Simulation summary

Formula  System  Method  Remark  E_B of occupied level 12 (numbered from the HOMO, degenerate levels grouped) [eV]  E_B of occupied level 13 (numbered from the HOMO, degenerate levels grouped) [eV]  E_B of occupied level 14 (numbered from the HOMO, degenerate levels grouped) [eV]  E_B of occupied level 15 (numbered from the HOMO, degenerate levels grouped) [eV]  E_B of occupied level 16 (numbered from the HOMO, degenerate levels grouped) [eV]  E_B of occupied level 17 (numbered from the HOMO, degenerate levels grouped) [eV]
gaseous C2F5CH2OH  name: 2,2,3,3,3-pentafluoro-1-propanol  G0W0@ωB97X-D3(BJ)//ωB97X-D3(BJ)  not checked against measurements  20.9  21.1  22.6  24.3  26.3  33.1